compound, space group, case, theory, volume [Å³/atom]
Ni3CoB2, #42, -0.75% biaxial strain in the (001) plane, SevenNet-l3i5 (machine-learned potential), 8.6
SiGe, P63/mmc, at 4 GPa, DFT-LDA, 16.5